Calculations on Co on Mg's site in Mg3CdTe4 [P-43m] (an ordered alloy, in the growth that favours it most, with chemical potentials relative to the elements of 0 eV for Co and -1.75 eV for Mg) with r2SCAN+rVV10 with HSE06 band edges (remark: the defect may not keep this charge in a larger cell; not checked against measurements) yield a ΔE_f(q = +2) with the Fermi energy at the VBM of 0.95 eV.

Calculations on a silicon–scandium defect pair (Si(Hf)–Sc(Hf)) in monoclinic hafnium oxide [P2₁/c] (charge -2, spin 1/2, about C1 symmetry, nucleus: Hf with 7 O at 2.03 to 2.25 Å, 3.44 Å from the atom with the most spin) with HSE06 hybrid DFT (remark: the isotropic part lacks core polarization) yield an isotropic hyperfine coupling constant of ¹⁷⁷Hf of 14.4 MHz and a dipolar ¹⁷⁷Hf hyperfine coupling constant T (A∥ = a_iso + 2T) of 0.97 MHz.

Calculations on (111) cleavage through a layer of substitutional Ga on Si sites in cobalt disilicide (CoSi₂) [Fm3̄m] (C1 fluorite type, Ga density 2.05 nm⁻² (1/4 planar primitive cells), cell kept neutral, split between atomic planes 1.53 Å apart, Si as the outermost layer on each side, Ga ending up on the relaxed post-cleavage surface) with r2SCAN meta-GGA yield a vacuum work function (of the face with Ga) of 5.00 eV.

Calculations on a w-Zn₀.₆₇Mg₀.₃₃O(0001) capacitor (Pd(111) electrodes, shorted, V = 0) (monodomain layer 8 cation planes thick, lower-fraction cation ordered into zigzag chains, abrupt junctions, fcc Pd strained to be commensurate with the layer, plane index rising toward the interface P points to) with r2SCAN+rVV10 (remark: not checked against measurements) yield an out-of-plane polar offset Δz(cation–anion) at cation plane 1 of 0.56 Å, an out-of-plane polar offset Δz(cation–anion) at cation plane 2 of 0.61 Å, an out-of-plane polar offset Δz(cation–anion) at cation plane 3 of 0.61 Å, an out-of-plane polar offset Δz(cation–anion) at cation plane 4 of 0.61 Å, an out-of-plane polar offset Δz(cation–anion) at cation plane 5 of 0.61 Å and an out-of-plane polar offset Δz(cation–anion) at cation plane 6 of 0.61 Å.

With rev-vdW-DF2//r2SCAN+rVV10, we obtain for CF₂ adsorbed on bare tetragonal SrTiO₃(001) with SrO termination (coverage 0.83 per nm², reacted: split into CO (with O from the surface, on Sr), F (on Sr and Ti) and F (on Sr), 2 C-F bonds opened) (remark: not checked against measurements; the real surface's reconstruction is left out; other products may be lower) a ΔE_ads, reactive, from the gas phase (exothermic < 0) of -4.76 eV.

With r2SCAN + spin-orbit coupling + a Boltzmann size-effect model, we obtain for LuCu₂ [Imma] (Fuchs–Sondheimer p = 0, no grain-boundary scattering, averaged over orientations) (remark: not checked against measurements; its bulk resistivity comes from a calculation that missed its lab check) a 295 K resistivity of a square nanowire, 5 nm × 5 nm cross-section of 49.4 μΩ cm, a 295 K resistivity of a square nanowire, 10 nm × 10 nm cross-section of 35.1 μΩ cm, a 295 K resistivity of a square nanowire, 20 nm × 20 nm cross-section of 28.0 μΩ cm and a 295 K resistivity of a square nanowire, 50 nm × 50 nm cross-section of 23.8 μΩ cm.

Calculations on C on O's site with added H near the interface of amorphous SiO2 on β-Ga2O3(-201) (depth 3.2 Å in β-Ga₂O₃ (from interface 1)) with HISS (remark: one site in one model; includes a wider rearrangement of the stack; not checked against measurements) yield an E_bind of H (isolated-atom reference, positive = stable against loss of the atom), same charge +3 with and without the atom of 4.14 eV and an E_bind of H (isolated-atom reference, positive = stable against loss of the atom), same charge +2 with and without the atom of 2.33 eV.

Calculations on Cl diffusion within the Σ5 symmetric tilt grain boundary with (210) boundary plane and [001] tilt axis in fcc Rh with RPBE (remark: the same calculation in r2SCAN missed its lab check) yield an E_seg relative to the most stable bulk Rh site (negative = bound) of -1.43 eV.

Calculations on acetic acid adsorbed on bare ZrN(100) (coverage 0.73 per nm², intact) with rev-vdW-DF2 (remark: the same calculation in r2SCAN+rVV10 missed its lab check; at best metastable, as a reacted form is lower in r2SCAN+rVV10) yield an adsorption energy (negative if bound) of -1.35 eV.

With ωB97X-D3(BJ), we obtain for the gas-phase conversion of WCl₆ to W(CH₃CH₂O)Cl₅ via protonolysis by CH₃CH₂OH with release of HCl a r(W–Cl) of the reacting bond in the first reactant of 2.27 Å, a first-reactant Mayer bond order for the W–Cl bond that undergoes reaction of 1.17, a first reactant's Hirshfeld charge on tungsten of 0.57 e, a d(H–O) of the reacting bond in the second reactant of 0.96 Å and a MBO of the reacting H–O bond in reactant 2 of 0.98.

Calculations on iron diffusing by the vacancy mechanism in TiTaN₂ [I4₁/amd] (ordered alloy, substitutional on the N site, paired with a N vacancy) with PBEsol on r2SCAN geometries (remark: the same calculation in r2SCAN missed its lab check; diffusion in real samples may be far faster) yield a Q with thermal equilibrium vacancies (relative to N₂) of 4.26 eV.

Calculations on Si in place of Al paired with C in place of N at the 180° domain wall on (11-20) in wurtzite AlN (the armchair inversion boundary, charge 0, defect at (0.333, 0.667, 0) and (0.333, 0.667, -0.5) of the non-polar parent's cell, one defect per 107 Å² of wall) with r2SCAN+rVV10 (remark: not checked against measurements) yield a binding energy between defect and domain wall, E_b > 0 for attraction of 0.041 eV and an absolute value of the defect energy difference between the two domains of 0.757 eV.

With transition-state theory on RPBE//r2SCAN+rVV10, we obtain for the etch step (*N)2(*NH)SiF + HF(g) + HF(g) → (*N)2SiF2···*NH2 + HF(g) (HF adding across the Si-N back bond (to *NH), with a second HF as the proton's relay) on NH₂/NH-terminated β-Si₃N₄(0001) (6.0 and 6.0 nm⁻², respectively) (cell area 1.50 nm²) (remark: r2SCAN+rVV10 missed its lab check on barriers; a higher saddle may lie on the way; the products lie above the transition state) a common logarithm of the elementary-step rate constant in s⁻¹ at 25 °C, referenced to the adsorbed state of -9.4, a common logarithm of the elementary-step rate constant in s⁻¹ at 250 °C, referenced to the adsorbed state of -0.2 and a common logarithm of the elementary-step rate constant in s⁻¹ at 600 °C, referenced to the adsorbed state of 4.7.

Calculations on the etch reaction NiO(s) + 2 HCl(g) + 2 NH3(g) → NiCl2(NH3)2(g) + H2O(g) of NiO (bulk) [Fm-3m] with ωB97M-V//r2SCAN+rVV10 (remark: only r2SCAN+rVV10 has a lab check's verdict; another spin state is close in energy) yield an overall ΔE per removed atom of -1.21 eV.

Calculations on vacancy-assisted diffusion of substitutional molybdenum on gold sites in gold (Au) (path: the lowest for long-range travel) with DFT (PBEsol) (remark: this method missed its lab check) yield an activation volume for migration (positive when the barrier increases with pressure) of 3.8 Å^3, a rate of change of the diffusion barrier with equibiaxial tensile strain in the (111) plane, lowest value over orientations of -26 meV/%, a maximum ∂E_m/∂ε_biax over orientations, (111) plane, tensile strain positive of -25 meV/%, a smallest signed change in migration barrier per unit tensile strain over all orientations, uniaxial stress along [100] of -69 meV/% and a (∂E_m/∂ε)_max over orientations, uniaxial stress along [100], tension positive of 30 meV/%.

Calculations on NaCl-type GaN with 12.5% Zn and 12.5% Sn substitution on the cation sublattice (fully relaxed Ga₃₆Zn₆Sn₆N₄₈ supercell, one special quasi-random structure) with r2SCAN+rVV10 yield a mean Bader net atomic charge on gallium of 1.74 e, a mean Bader net atomic charge on tin of 2.24 e, a mean Bader net atomic charge on zinc of 1.21 e and a mean Bader net atomic charge on nitrogen of -1.74 e.

Calculations on Nb* on Si-terminated NbSi₂(101̄2) pre-covered with 9.8 Si nm⁻² (A = 1.53 nm²) with rev-vdW-DF2 (remark: the surface itself rearranges) yield a net Bader charge of the adsorbate of 0.79 e, a change in surface work function after adsorption of -0.06 eV and a highest harmonic wavenumber of the adsorbate of 196 cm⁻¹.

Calculations on interstitial O near the interface of amorphous HfO2 on amorphous In2O3 (6.9 Å into the amorphous In2O3 from interface 1, bonded to 2 O at charge +2, bonded to 4 In at charge -2, Fermi level at the VBM of amorphous In2O3, against O2 molecules) with HSE06 hybrid DFT (remark: one site in one model; not checked against measurements) yield a ΔH_f (q = 0) of 0.73 eV.

Calculations on Li-Ta codoped zincblende GaN with 8.33% and 8.33% of the cations replaced, respectively (fully relaxed Ga₄₀Li₄Ta₄N₄₈ supercell, one special quasi-random structure) with DFT-LDA (remark: not checked against measurements) yield a lattice parameter a of 4.488 Å.

Calculations on MoSi₂ (C11b), (114)[11̄0] symmetric tilt GB, Ru on Si site (solute at its minimum-energy site, area per solute 0.81 nm²) with r2SCAN meta-GGA (remark: may not be fully relaxed) yield a r_min(Ru–Si) measured from the solute of 2.22 Å, a r_min(Ru–Mo) measured from the solute of 2.67 Å, a net atomic charge of the Ru solute (Bader) of -1.37 e, a magnetic moment of the Ru solute (Hirshfeld) of 0.00 Bohr magnetons and a V_Vor(Ru solute) of 13.0 Å^3.

Calculations on Si–O bond cleavage by HF in the low-k organosilicate cluster model Si(CH₃)(OH)₂-OSiH₃ in aqueous solution (1 explicit waters beyond the reactants, c(etchant) = 1 mol/L, associative) with ωB97M-V/C-PCM//B3LYP-D4 (remark: this method missed its lab check; the change with temperature is unreliable) yield a log10(k_Eyring/s⁻¹) per bond at 80 °C with 1 mol/L etchant of -2.2.

With RPBE on rescaled r2SCAN geometries, we obtain for (101̄0) cleavage through a layer of substitutional Ru on Ta sites in tantalum nitride (TaN) [P6̄m2] (WC-type structure, 2.95 Ru per nm² or 1 per 4 primitive surface cells, neutral cell, cleaved between planes 1.70 Å apart, N-terminated on one side and Ta-terminated on the other) (remark: not checked against measurements; may be of another magnetic state) a change in rigid work of separation per Ru atom relative to the pure crystal of -2.50 eV, a rigid-block cohesive strength estimated at the separation of maximum traction in r2SCAN of 44.1 GPa and a relative shift of the maximum traction from the pure-crystal value, estimated at the opening of maximum traction in r2SCAN of -20.2 %.

With HSE06 on r2SCAN geometries, we obtain for a Zn atom (bonded to 4 O; 3.48 Å from the defect) at an O vacancy (charge +2; the missing O was bonded to 4 In; nearest metals In at 2.4 Å, In at 2.5 Å, In at 2.5 Å, In at 2.7 Å and Zn at 3.5 Å) in indium zinc oxide (amorphous, 2 In per 1 Zn) (remark: such values missed their lab check; a learned potential made the glass) a ⁶⁷Zn quadrupolar coupling constant C_Q of 29.4 MHz.

Calculations on an O vacancy with 2 N in place of 2 O beside it near the interface of Al2O3 on cation-terminated In0.5Ga0.5As(001) (0.1 Å into In₀.₅Ga₀.₅As from interface 1 (cation-terminated top (001) face of In₀.₅Ga₀.₅As, in contact with Al₂O₃)) with HISS (remark: one site in one model; one charge is only metastable; the same calculation in HSE06 missed its lab check) yield a Fermi level position above the In₀.₅Ga₀.₅As VBM where the stable charge state changes between +2 and +1 of -0.36 eV, a Fermi level position above the In₀.₅Ga₀.₅As VBM where the stable charge state changes between +2 and 0 of -0.42 eV and a Fermi level position above the In₀.₅Ga₀.₅As VBM where the stable charge state changes between +1 and 0 of -0.48 eV.

With r2SCAN+rVV10, we obtain for GaN(0001), with three F for every four top Ga atoms, after replacing 2.9 N per nm² by 3 F each (1.05 nm² cell) (remark: a rebuilt layer, which a real surface needn't reach; from a provisional projection; the polar slab has an unscreened field) an ICOHP before modification, averaged over the intact back bonds to the F and N neighbors of surface Ga that goes on to bind 1 added F of -5.31 eV and an ICOHP averaged over the intact back bonds from surface Ga carrying 1 added F to its F and N neighbors, after modification of -5.27 eV.

Calculations on a nitrogen–magnesium defect pair (N(O)–Mg(Sc)) in cubic scandium oxide [Ia3̄] (most stable geometry for each charge state) with HSE06 hybrid DFT (remark: the supercell may bias an open shell's anisotropy; not checked against measurements) yield a variation in defect formation energy with Fermi level at the top of the valence band, charge state +3, isotropic volume change of -1.5% of 133 meV, a variation in defect formation energy with Fermi level at the top of the valence band, charge state +3, isotropic volume change of +1.5% of -142 meV, a formation energy shift for q = +3 at E_F = E_V under -2% in-plane biaxial strain on (001), energetically preferred orientation of 318 meV, a formation energy shift for q = +3 at E_F = E_V under +2% in-plane biaxial strain on (001), energetically preferred orientation of -31 meV, an E_form(ε = -1%) − E_form(ε = 0), uniaxial σ ∥ [110], q = +3, E_F = E_V, lowest-energy orientation of 54 meV and an E_form(ε = +1%) − E_form(ε = 0), uniaxial σ ∥ [110], q = +3, E_F = E_V, lowest-energy orientation of -33 meV.

Calculations on the gas-phase dissociative ionization e⁻ + NbO(OH)(OiPr)2 → NbO(OiPr)2⁺ + OH + 2 e⁻ with PBE0-D3(BJ)//ωB97X-D3(BJ) (remark: not checked against measurements) yield a thermodynamic threshold energy at 0 K of 11.82 eV.

With r2SCAN meta-GGA, we obtain for P on Si's site next to vanadium (V, which isn't a vacancy) on Si's site in 4H-SiC [P63mc] (in its lowest form at each charge) (remark: not checked against measurements) a charge-state transition level (0/+) referenced to the VBM of 1.30 eV, a linear pressure coefficient of ε(+1/0) − E_VBM of 12 meV/GPa and a pressure derivative of the (+1/0) level depth below the conduction-band minimum of -10 meV/GPa.

Calculations on a regular Ge-Ge bond with added H and F near the interface of GeO2 on Ge(001) (1.1 Å into the Ge from interface 1) with r2SCAN meta-GGA (remark: one site in one model; not checked against measurements) yield an E_bind (free H and F atom reference, >0 = bound), q = 0 in both initial and final states of 6.16 eV, a binding energy (positive if bound) relative to a free H atom and a free F atom (Fermi level at the VBM of Ge) of 6.16 eV, a binding energy (positive if bound) relative to a free H atom and a free F atom (Fermi level at mid-gap of Ge) of 6.16 eV and a binding energy (positive if bound) relative to a free H atom and a free F atom (Fermi level at the CBM of Ge) of 6.16 eV.

Calculations on diffusion of interstitial chlorine in molybdenum phosphide (MoP) [P6̄m2] (migration through the P site with Cl kicking out its occupant, in the [001] direction of maximum diffusivity, 1 bar Cl₂ atmosphere, extrapolated from infinite dilution without compound formation) with RPBE + harmonic transition-state theory on rescaled r2SCAN geometries and vibrations (remark: not checked against measurements; the small cell strains the saddle, raising its energy; one saddle of the network is mostly a move of host atoms, with an assumed prefactor; reaching this path from the most stable site may cost more) yield a log10 P (permeability in atoms/m/s, T = 100 °C) of -105.1, a log10 P (permeability in atoms/m/s, T = 400 °C) of -50.2 and a log10 P (permeability in atoms/m/s, T = 800 °C) of -24.7.

Calculations on diffusion of interstitial boron in hafnium (Hf) [P6₃/mmc] (along [001], the slowest diffusion direction) with PBEsol + harmonic transition-state theory on rescaled r2SCAN geometries and vibrations (remark: the same calculation in r2SCAN missed its lab check on diffusivities) yield a common logarithm of the diffusion constant in m² s⁻¹ at 100 °C of -32.5, a common logarithm of the diffusion constant in m² s⁻¹ at 400 °C of -20.6, a common logarithm of the diffusion constant in m² s⁻¹ at 800 °C of -15.0, an activation energy for diffusion from the Arrhenius slope at 400 °C of 1.99 eV and a common logarithm of the diffusion frequency factor D₀ in m²/s at 400 °C of -5.7.

Calculations on an O atom (bonded to 4 Hf at 2.13 to 2.35 Å; 2.1 Å from the defect's centre; 6.3 Å into the amorphous HfO2 from the interface) at an O vacancy (charge +2; 4.2 Å into the amorphous HfO2 from the interface) in a stack of monolayer WSe₂ capped with amorphous HfO₂ with r2SCAN ΔSCF on HSE06+D3(BJ) geometries (remark: atoms' shifts narrowly missed their lab check; one small model of the interface; atoms move off their sites) yield an O 1s BE shift vs. the same atom without the defect of 0.57 eV.